Relaxed structures from a DFT study of S on Si's site at the 90° Shockley partial in Si (Fd-3m)

They can include metastable forms and reference structures, such as a clean host or a free molecule. Learned potentials proposed many of the starting structures, and made any amorphous part.

The defect in the dipole's cell (SSi575), relaxed in r2SCAN:
576
Lattice="18.8602 -18.9094 0.0129 21.0645 18.9094 -0.0214 0 0 15.3992" pbc="T T T"
Si 19.64 -16.15 0.018
Si 21.829 -15.349 0.019
Si 15.07 -12.997 0.014
Si 21.737 -12.992 0.014
Si 17.291 -12.204 0.016
Si 23.923 -12.163 0.014
Si 10.551 -9.862 0.016
Si 17.26 -9.84 0.012
Si 23.895 -9.822 0.012
Si 19.485 -9.056 0.011
Si 19.516 -6.696 0.011
Si 26.121 -6.703 0.012
Si 8.26 -5.881 0.01
Si 15.071 -5.896 0.005
Si 21.741 -5.908 0.01
Si 15.172 -3.53 0.004
Si 3.675 -2.757 0.019
Si 17.446 -2.758 0.003
Si 17.746 -0.409 0.012
Si 1.079 0.396 0.028
Si 20.269 2.745 0.004
Si 34.014 2.706 0.011
Si 7.342 2.791 0.002
Si 13.749 2.895 0.017
Si 29.338 3.432 0.041
Si 22.519 3.541 0.002
Si 36.224 3.548 0.003
Si 15.961 3.602 0.007
Si 29.368 5.831 0.018
Si 16.02 5.938 0.011
Si 22.624 5.9 0.003
Si 31.612 6.647 -0.002
Si 18.231 6.707 0.004
Si 24.867 6.678 0.004
Si 24.896 9.045 0.002
Si 11.644 9.062 0
Si 18.25 9.054 0.007
Si 13.852 9.816 0.032
Si 20.458 9.847 -0.001
Si 27.13 9.83 0.013
Si 20.421 12.203 -0.003
Si 27.104 12.206 0.001
Si 16.022 12.938 -0.006
Si 22.629 12.995 -0.006
Si 22.53 15.354 -0.009
Si 18.086 16.133 -0.017
Si 28.334 -5.941 0.052
Si 28.402 -3.601 0.059
Si 3.346 -0.398 0.08
Si 7.631 0.428 0.072
Si 13.834 12.147 0.076
Si 30.601 -2.853 0.183
Si 13.354 0.613 0.263
Si 31.134 -0.607 0.662
Si 11.139 0.618 1.254
Si 33.337 -0.606 1.661
Si 11.722 -3.423 1.806
Si 10.582 2.869 1.761
Si 16.322 -16.147 1.94
Si 18.524 -15.347 1.943
Si 18.421 -12.99 1.938
Si 25.024 -12.961 1.925
Si 13.898 -12.253 1.937
Si 20.629 -12.2 1.937
Si 13.894 -9.861 1.929
Si 20.594 -9.845 1.934
Si 27.185 -9.822 1.913
Si 16.133 -9.062 1.939
Si 29.403 -9.102 1.936
Si 9.432 -9.04 1.942
Si 22.802 -9.046 1.937
Si 16.167 -6.686 1.941
Si 22.828 -6.697 1.934
Si 9.436 -6.635 1.93
Si 18.414 -5.908 1.936
Si 25.042 -5.911 1.933
Si 11.688 -5.823 1.869
Si 25.135 -3.561 1.927
Si 4.829 -3.534 1.949
Si 18.527 -3.545 1.935
Si 33.744 -2.896 1.933
Si 20.781 -2.755 1.921
Si 14.06 -2.7 1.908
Si 21.054 -0.403 1.909
Si 27.612 -0.424 1.88
Si 23.323 0.387 1.86
Si 37.704 0.401 1.912
Si 23.63 2.735 1.914
Si 4.075 2.76 1.934
Si 16.975 2.753 1.937
Si 32.734 3.389 1.929
Si 19.202 3.542 1.933
Si 25.923 3.485 1.907
Si 6.227 3.606 1.906
Si 12.717 3.73 1.923
Si 32.723 5.804 1.92
Si 19.303 5.898 1.93
Si 25.994 5.863 1.915
Si 12.738 6.037 1.935
Si 14.954 6.734 1.938
Si 21.527 6.694 1.928
Si 8.342 6.766 1.865
Si 28.269 9.029 1.936
Si 21.558 9.055 1.927
Si 17.154 9.845 1.932
Si 23.782 9.846 1.925
Si 17.118 12.188 1.933
Si 23.754 12.211 1.923
Si 19.308 12.987 1.924
Si 25.978 13.009 1.926
Si 19.199 15.338 1.911
Si 21.386 16.141 1.913
Si 21.077 18.501 1.924
Si 29.4 -6.784 1.956
Si 31.591 -6.015 2.03
Si 27.342 -2.777 1.951
Si 7.054 -2.705 1.957
Si 14.535 -0.372 2.01
Si 4.477 0.413 2.001
Si 16.755 0.399 1.961
Si 30.386 2.65 2.029
Si 28.253 6.629 1.956
Si 14.957 9.061 1.953
Si 31.575 -3.691 2.11
Si 6.791 -0.339 2.107
Si 29.807 0.345 2.319
Si 11.238 -0.34 3.463
Si 34.25 0.339 3.677
Si 9.47 3.683 3.696
Si 26.085 -9.07 3.843
Si 12.777 -9.029 3.846
Si 12.794 -6.63 3.824
Si 28.324 -3.731 3.841
Si 21.848 -3.554 3.848
Si 24.07 -2.76 3.848
Si 10.661 -2.647 3.753
Si 24.297 -0.406 3.824
Si 36.561 -0.418 3.783
Si 1.099 0.403 3.845
Si 26.513 0.375 3.774
Si 33.986 2.706 3.827
Si 13.69 2.786 3.832
Si 22.535 3.535 3.843
Si 36.21 3.532 3.835
Si 22.636 5.9 3.846
Si 9.451 6.008 3.768
Si 24.882 6.683 3.839
Si 24.914 9.06 3.842
Si 20.412 12.193 3.85
Si 27.147 12.253 3.846
Si 22.618 12.984 3.847
Si 22.507 15.341 3.842
Si 18.103 16.145 3.84
Si 19.646 -16.148 3.869
Si 21.832 -15.344 3.87
Si 15.064 -13.011 3.858
Si 21.733 -12.994 3.863
Si 17.288 -12.215 3.861
Si 23.925 -12.196 3.859
Si 10.549 -9.868 3.862
Si 17.261 -9.85 3.859
Si 23.887 -9.854 3.857
Si 19.485 -9.063 3.859
Si 19.518 -6.704 3.857
Si 26.087 -6.743 3.855
Si 28.299 -6.036 3.863
Si 15.055 -5.87 3.864
Si 21.742 -5.907 3.856
Si 8.323 -5.802 3.863
Si 34.814 -3.612 3.884
Si 15.132 -3.494 3.868
Si 8.31 -3.387 3.854
Si 3.646 -2.767 3.865
Si 17.428 -2.745 3.862
Si 3.331 -0.406 3.87
Si 17.733 -0.397 3.921
Si 13.435 0.427 3.902
Si 20.004 0.391 3.87
Si 20.283 2.743 3.853
Si 26.993 2.701 3.871
Si 7.297 2.893 3.857
Si 15.909 3.55 3.859
Si 29.36 5.825 3.913
Si 15.997 5.902 3.862
Si 31.61 6.638 3.853
Si 18.213 6.685 3.854
Si 11.644 6.771 3.857
Si 18.239 9.037 3.854
Si 11.639 9.09 3.867
Si 13.857 9.813 3.883
Si 20.447 9.837 3.853
Si 27.153 9.86 3.853
Si 13.84 12.135 3.917
Si 16.017 12.955 3.866
Si 30.453 -2.867 4.029
Si 29.325 3.427 3.976
Si 7.705 0.602 4.124
Si 29.904 -0.613 4.525
Si 9.909 0.609 5.124
Si 27.696 -0.609 5.52
Si 10.448 2.853 5.63
Si 11.714 -3.432 5.738
Si 27.283 -2.888 5.73
Si 33.41 -0.429 5.711
Si 37.691 0.394 5.704
Si 8.356 6.749 5.717
Si 21.097 18.509 5.743
Si 16.298 -16.156 5.786
Si 18.506 -15.358 5.792
Si 18.411 -13 5.79
Si 25.023 -12.945 5.797
Si 13.941 -12.206 5.783
Si 20.62 -12.21 5.789
Si 20.583 -9.856 5.787
Si 13.915 -9.83 5.77
Si 27.191 -9.827 5.763
Si 22.791 -9.063 5.78
Si 29.396 -9.062 5.798
Si 9.432 -9.045 5.789
Si 16.15 -9.049 5.782
Si 16.181 -6.682 5.778
Si 22.811 -6.718 5.783
Si 29.391 -6.741 5.807
Si 9.435 -6.644 5.785
Si 31.596 -6.001 5.847
Si 18.425 -5.908 5.782
Si 25.018 -5.942 5.776
Si 11.683 -5.83 5.763
Si 4.814 -3.551 5.779
Si 25.082 -3.609 5.78
Si 18.534 -3.549 5.778
Si 20.781 -2.755 5.775
Si 33.695 -2.792 5.784
Si 7.025 -2.708 5.77
Si 14.023 -2.695 5.817
Si 21.072 -0.407 5.79
Si 4.317 0.407 5.821
Si 16.597 0.404 5.845
Si 23.31 0.399 5.776
Si 16.964 2.746 5.785
Si 23.611 2.75 5.779
Si 4.079 2.772 5.783
Si 19.2 3.535 5.776
Si 25.879 3.534 5.772
Si 32.858 3.51 5.784
Si 6.237 3.629 5.801
Si 12.661 3.588 5.76
Si 12.702 5.936 5.772
Si 19.302 5.894 5.777
Si 25.976 5.896 5.776
Si 32.785 5.884 5.774
Si 14.918 6.692 5.788
Si 21.53 6.685 5.773
Si 28.233 6.665 5.809
Si 14.937 9.032 5.804
Si 21.558 9.046 5.773
Si 28.261 9.051 5.786
Si 17.144 9.816 5.78
Si 23.784 9.832 5.771
Si 17.117 12.158 5.777
Si 23.75 12.198 5.768
Si 19.302 12.986 5.774
Si 25.971 12.994 5.77
Si 19.199 15.343 5.774
Si 21.391 16.145 5.771
Si 31.572 -3.678 5.896
Si 6.527 -0.373 5.884
Si 14.273 -0.334 5.946
Si 30.635 2.684 5.885
Si 31.226 0.376 6.166
Si 9.816 -0.371 7.31
Si 26.773 0.347 7.531
Si 10.41 -2.68 7.596
Si 24.466 -0.418 7.641
Si 34.512 0.372 7.601
Si 9.467 3.679 7.589
Si 9.442 6.002 7.644
Si 19.64 -16.15 7.718
Si 21.829 -15.348 7.719
Si 15.07 -12.996 7.714
Si 21.738 -12.991 7.714
Si 17.291 -12.204 7.716
Si 23.923 -12.161 7.713
Si 10.554 -9.858 7.716
Si 17.259 -9.84 7.713
Si 23.896 -9.82 7.708
Si 19.484 -9.057 7.712
Si 12.787 -9.048 7.697
Si 26.102 -9.034 7.686
Si 12.817 -6.664 7.674
Si 19.516 -6.699 7.713
Si 26.12 -6.695 7.701
Si 8.261 -5.881 7.709
Si 15.072 -5.895 7.705
Si 21.739 -5.91 7.707
Si 28.329 -5.918 7.719
Si 21.847 -3.557 7.702
Si 28.385 -3.58 7.667
Si 34.773 -3.631 7.7
Si 8.185 -3.508 7.697
Si 15.173 -3.53 7.705
Si 3.676 -2.757 7.72
Si 17.446 -2.758 7.704
Si 24.083 -2.751 7.702
Si 17.746 -0.41 7.712
Si 36.719 -0.411 7.664
Si 1.08 0.396 7.729
Si 19.985 0.394 7.693
Si 20.272 2.743 7.706
Si 27.043 2.711 7.654
Si 34.014 2.708 7.713
Si 7.342 2.793 7.702
Si 13.75 2.895 7.718
Si 29.343 3.443 7.744
Si 22.521 3.541 7.705
Si 36.224 3.548 7.704
Si 15.961 3.602 7.707
Si 29.372 5.837 7.722
Si 16.021 5.938 7.711
Si 22.625 5.9 7.703
Si 18.232 6.707 7.704
Si 24.868 6.678 7.705
Si 31.615 6.652 7.698
Si 11.642 6.755 7.693
Si 24.897 9.045 7.702
Si 11.634 9.083 7.705
Si 18.251 9.054 7.706
Si 13.847 9.822 7.729
Si 20.458 9.847 7.699
Si 27.131 9.83 7.713
Si 20.421 12.203 7.697
Si 27.104 12.206 7.7
Si 16.016 12.943 7.694
Si 22.63 12.994 7.695
Si 22.531 15.353 7.693
Si 18.079 16.132 7.699
Si 30.584 -2.845 7.847
Si 3.346 -0.398 7.78
Si 7.631 0.429 7.772
Si 13.826 12.153 7.755
Si 13.354 0.612 7.963
Si 31.126 -0.602 8.351
Si 11.139 0.617 8.954
Si 27.258 -2.683 9.433
Si 33.325 -0.598 9.359
Si 11.722 -3.423 9.505
Si 10.582 2.869 9.46
Si 16.323 -16.146 9.641
Si 18.524 -15.345 9.644
Si 18.422 -12.99 9.638
Si 25.025 -12.955 9.624
Si 13.899 -12.251 9.637
Si 20.63 -12.199 9.637
Si 13.894 -9.859 9.629
Si 20.595 -9.845 9.635
Si 27.183 -9.812 9.608
Si 16.132 -9.062 9.639
Si 29.389 -9.065 9.648
Si 9.434 -9.037 9.642
Si 22.803 -9.044 9.634
Si 16.167 -6.687 9.641
Si 22.827 -6.698 9.632
Si 29.392 -6.729 9.642
Si 9.437 -6.634 9.629
Si 18.412 -5.909 9.637
Si 25.041 -5.908 9.626
Si 11.688 -5.822 9.569
Si 25.123 -3.561 9.633
Si 4.832 -3.534 9.648
Si 18.523 -3.547 9.639
Si 33.696 -2.891 9.649
Si 20.773 -2.757 9.626
Si 14.06 -2.701 9.608
Si 21.055 -0.406 9.61
Si 27.602 -0.385 9.579
Si 23.32 0.391 9.553
Si 37.706 0.403 9.613
Si 23.635 2.736 9.616
Si 4.077 2.762 9.634
Si 16.976 2.753 9.637
Si 32.736 3.395 9.629
Si 19.203 3.542 9.632
Si 25.926 3.491 9.608
Si 6.229 3.611 9.606
Si 12.716 3.732 9.622
Si 32.725 5.809 9.619
Si 19.304 5.898 9.629
Si 25.997 5.868 9.618
Si 12.737 6.04 9.633
Si 14.953 6.736 9.636
Si 21.528 6.695 9.627
Si 8.343 6.772 9.565
Si 28.27 9.032 9.636
Si 14.956 9.064 9.648
Si 21.559 9.055 9.626
Si 17.154 9.845 9.631
Si 23.783 9.845 9.625
Si 17.115 12.188 9.628
Si 23.755 12.21 9.623
Si 19.307 12.988 9.623
Si 25.979 13.009 9.626
Si 19.201 15.338 9.615
Si 21.389 16.143 9.616
Si 21.078 18.503 9.626
Si 31.597 -6.021 9.721
Si 7.056 -2.705 9.656
Si 14.536 -0.373 9.709
Si 4.479 0.415 9.7
Si 16.755 0.398 9.66
Si 30.393 2.654 9.732
Si 28.255 6.634 9.657
Si 31.51 -3.705 9.788
Si 6.792 -0.338 9.806
Si 29.804 0.35 10.014
Si 11.238 -0.34 11.163
Si 34.246 0.34 11.373
Si 9.471 3.685 11.395
Si 12.778 -9.028 11.546
Si 26.107 -9.049 11.543
Si 12.794 -6.63 11.524
Si 21.849 -3.56 11.548
Si 24.068 -2.757 11.546
Si 10.661 -2.647 11.453
Si 24.287 -0.406 11.516
Si 36.559 -0.416 11.481
Si 1.102 0.406 11.545
Si 26.495 0.384 11.471
Si 33.986 2.707 11.526
Si 13.691 2.784 11.528
Si 22.534 3.538 11.541
Si 36.21 3.532 11.535
Si 22.637 5.901 11.546
Si 9.451 6.01 11.466
Si 24.883 6.683 11.541
Si 24.914 9.059 11.544
Si 20.412 12.193 11.548
Si 27.148 12.254 11.546
Si 22.619 12.985 11.546
Si 22.513 15.341 11.54
Si 18.093 16.146 11.536
Si 19.65 -16.143 11.568
Si 21.837 -15.338 11.57
Si 15.063 -13.011 11.557
Si 21.739 -12.985 11.562
Si 17.287 -12.216 11.561
Si 23.934 -12.183 11.559
Si 10.551 -9.866 11.562
Si 17.26 -9.851 11.559
Si 23.898 -9.835 11.557
Si 19.484 -9.065 11.558
Si 19.516 -6.707 11.556
Si 26.085 -6.708 11.557
Si 28.323 -6.068 11.611
Si 15.055 -5.87 11.563
Si 21.74 -5.911 11.554
Si 8.324 -5.801 11.563
S 28.321 -3.759 11.645
Si 34.799 -3.614 11.578
Si 15.131 -3.494 11.569
Si 8.311 -3.386 11.553
Si 3.651 -2.766 11.564
Si 17.425 -2.746 11.564
Si 3.334 -0.405 11.57
Si 17.732 -0.397 11.62
Si 13.436 0.426 11.601
Si 20.003 0.392 11.568
Si 20.284 2.744 11.552
Si 26.998 2.704 11.572
Si 7.297 2.894 11.557
Si 15.909 3.551 11.557
Si 29.363 5.829 11.612
Si 15.998 5.903 11.56
Si 31.611 6.64 11.553
Si 18.214 6.685 11.552
Si 11.642 6.777 11.553
Si 18.24 9.036 11.551
Si 11.637 9.099 11.562
Si 13.858 9.812 11.581
Si 20.448 9.836 11.551
Si 27.153 9.861 11.553
Si 13.842 12.134 11.614
Si 16.018 12.954 11.564
Si 29.326 3.431 11.674
Si 30.439 -2.885 11.755
Si 7.705 0.604 11.823
Si 29.88 -0.622 12.212
Si 9.91 0.609 12.823
Si 27.687 -0.614 13.197
Si 10.448 2.853 13.328
Si 11.712 -3.432 13.438
Si 33.407 -0.432 13.406
Si 37.692 0.395 13.402
Si 8.357 6.749 13.416
Si 21.098 18.51 13.44
Si 16.299 -16.155 13.485
Si 18.508 -15.357 13.491
Si 18.412 -12.999 13.489
Si 25.023 -12.943 13.497
Si 13.938 -12.21 13.482
Si 20.622 -12.209 13.489
Si 20.585 -9.855 13.486
Si 13.912 -9.833 13.47
Si 27.192 -9.826 13.466
Si 16.148 -9.051 13.481
Si 22.793 -9.063 13.482
Si 29.397 -9.069 13.499
Si 9.432 -9.044 13.488
Si 16.179 -6.684 13.477
Si 22.805 -6.72 13.483
Si 29.413 -6.743 13.548
Si 9.435 -6.644 13.485
Si 25.016 -5.952 13.487
Si 18.422 -5.91 13.48
Si 11.682 -5.83 13.462
Si 4.816 -3.551 13.479
Si 18.535 -3.552 13.478
Si 25.097 -3.625 13.454
Si 27.303 -2.89 13.541
Si 20.784 -2.756 13.474
Si 33.674 -2.795 13.471
Si 7.026 -2.708 13.47
Si 14.021 -2.695 13.517
Si 21.07 -0.408 13.487
Si 4.318 0.408 13.521
Si 16.597 0.405 13.543
Si 23.305 0.402 13.468
Si 16.963 2.747 13.484
Si 4.081 2.773 13.482
Si 23.611 2.75 13.476
Si 19.199 3.536 13.474
Si 25.881 3.53 13.473
Si 32.854 3.502 13.483
Si 6.238 3.631 13.5
Si 12.662 3.585 13.455
Si 12.705 5.931 13.464
Si 19.302 5.895 13.476
Si 25.98 5.895 13.477
Si 32.781 5.878 13.473
Si 14.919 6.692 13.486
Si 21.529 6.686 13.472
Si 28.234 6.668 13.507
Si 14.939 9.032 13.503
Si 21.558 9.047 13.473
Si 28.261 9.052 13.486
Si 17.146 9.814 13.478
Si 23.783 9.833 13.47
Si 17.12 12.155 13.475
Si 23.75 12.199 13.467
Si 19.304 12.986 13.471
Si 25.971 12.994 13.469
Si 19.204 15.344 13.463
Si 21.394 16.146 13.465
Si 31.617 -6.02 13.559
Si 31.549 -3.703 13.624
Si 6.527 -0.373 13.583
Si 14.273 -0.334 13.646
Si 30.629 2.668 13.578
Si 31.219 0.35 13.864
Si 9.816 -0.371 15.01
Si 26.771 0.32 15.231
Si 10.409 -2.68 15.296
Si 24.455 -0.418 15.332
Si 34.51 0.37 15.297
Si 9.467 3.676 15.288
Si 9.443 5.999 15.343
Si 12.786 -9.05 15.397
Si 26.103 -9.041 15.392
Si 12.815 -6.665 15.374
Si 21.864 -3.553 15.395
Si 34.785 -3.637 15.38
Si 8.184 -3.508 15.398
Si 24.107 -2.755 15.388
Si 36.719 -0.411 15.359
Si 19.984 0.395 15.391
Si 27.036 2.69 15.353
Si 11.647 6.739 15.385
